At the r2SCAN meta-GGA level, Y2Mn3FeGe4 in P-4m2 shows a computed bandgap of 0.0 eV.